First-principles data

amorphous Si90Mg10 oxynitride with 16% N / r2SCAN+rVV10 (remark: a learned potential made the glass) / constant-volume specific heat (harmonic approximation, 100 K): 0.242 J/g·K / constant-volume specific heat (harmonic approximation, 150 K): 0.397 J/g·K / constant-volume specific heat (harmonic approximation, 200 K): 0.530 J/g·K / constant-volume specific heat (harmonic approximation, 250 K): 0.643 J/g·K / constant-volume specific heat (harmonic approximation, 300 K): 0.737 J/g·K / constant-volume specific heat (harmonic approximation, 400 K): 0.880 J/g·K
amorphous Hf52Sc48 oxynitride with 29% N / r2SCAN+rVV10 (remark: a learned potential made the glass) / constant-volume specific heat (harmonic approximation, 100 K): 0.138 J/g·K / constant-volume specific heat (harmonic approximation, 150 K): 0.212 J/g·K / constant-volume specific heat (harmonic approximation, 200 K): 0.271 J/g·K / constant-volume specific heat (harmonic approximation, 250 K): 0.315 J/g·K / constant-volume specific heat (harmonic approximation, 300 K): 0.347 J/g·K / constant-volume specific heat (harmonic approximation, 400 K): 0.387 J/g·K
amorphous aluminum zirconium hafnium oxynitride (Zr/(Al+Zr+Hf) = 0.26, Hf/(Al+Zr+Hf) = 0.18, N/(N+O) = 0.5) / r2SCAN+rVV10 (remark: a learned potential made the glass) / constant-volume specific heat (harmonic approximation, 500 K): 0.555 J/g·K / constant-volume specific heat (harmonic approximation, 600 K): 0.580 J/g·K
amorphous Al0.49Si0.28Hf0.23Ox / r2SCAN+rVV10 (remark: a learned potential made the glass) / constant-volume specific heat (harmonic approximation, 100 K): 0.172 J/g·K / constant-volume specific heat (harmonic approximation, 150 K): 0.277 J/g·K / constant-volume specific heat (harmonic approximation, 200 K): 0.367 J/g·K / constant-volume specific heat (harmonic approximation, 250 K): 0.440 J/g·K / constant-volume specific heat (harmonic approximation, 300 K): 0.498 J/g·K / constant-volume specific heat (harmonic approximation, 400 K): 0.580 J/g·K
amorphous Hf0.65Mg0.18Al0.17Ox / r2SCAN+rVV10 (remark: a learned potential made the glass) / constant-volume specific heat (harmonic approximation, 500 K): 0.394 J/g·K / constant-volume specific heat (harmonic approximation, 600 K): 0.408 J/g·K
amorphous Hf0.59Y0.31Ta0.1Ox / r2SCAN+rVV10 (remark: a learned potential made the glass) / constant-volume specific heat (harmonic approximation, 500 K): 0.358 J/g·K / constant-volume specific heat (harmonic approximation, 600 K): 0.369 J/g·K
amorphous Sn29In28Al25Ga18 oxide / r2SCAN+rVV10 (remark: a learned potential made the glass) / constant-volume specific heat (harmonic approximation, 100 K): 0.174 J/g·K / constant-volume specific heat (harmonic approximation, 150 K): 0.263 J/g·K / constant-volume specific heat (harmonic approximation, 200 K): 0.335 J/g·K / constant-volume specific heat (harmonic approximation, 250 K): 0.391 J/g·K / constant-volume specific heat (harmonic approximation, 300 K): 0.432 J/g·K / constant-volume specific heat (harmonic approximation, 400 K): 0.487 J/g·K
amorphous niobium-silicon (70 at.% Nb and 30 at.% Si) / DFT-r2SCAN (remark: a learned potential made the glass) / constant-volume specific heat (harmonic approximation, 100 K): 0.178 J/g·K / constant-volume specific heat (harmonic approximation, 150 K): 0.240 J/g·K / constant-volume specific heat (harmonic approximation, 200 K): 0.275 J/g·K / constant-volume specific heat (harmonic approximation, 250 K): 0.295 J/g·K / constant-volume specific heat (harmonic approximation, 300 K): 0.307 J/g·K / constant-volume specific heat (harmonic approximation, 400 K): 0.320 J/g·K